Computed values

When D022 TiAl3 (I4/mmm) is calculated with DFT (r2SCAN), the volume per atom is 15.7 Å³/atom. We ran r2SCAN+rVV10 on PbHgF4 (P4/mmm) and found that its ΔHf is -2.12 eV atom⁻¹. We ran DFT (r2SCAN) on Li2NiGe (I4/mmm, tetragonal) and found that its calculated bandgap energy is 0.00 eV. We ran r2SCAN+rVV10 on ScIrTe (F-43m, cubic) and found that its volume per atom is 20.6 Å³/atom. We ran r2SCAN+U on BaMnAsF (P4/nmm, tetragonal) and found that its calculated smallest valence-to-conduction band separation at the same k-point is 1.61 eV. When Sr2LuSbO6 (C2/m, monoclinic) is calculated with DFT (r2SCAN), the volume per atom is 13.8 Å³/atom. When Nd2Zn4Sb2As3 (R-3m, rhombohedral) is calculated with DFT (r2SCAN), the crystallographic density Dx is 6.24 g/cm^3, the energy above the convex hull of competing phases is 20 meV atom⁻¹ and the total density of states (TDOS) at EF is 0.19 per eV per atom. We ran DFT (r2SCAN) on Li2ZnSiS4 (I-4, tetragonal) and found that its low-frequency dielectric constant is 7.1.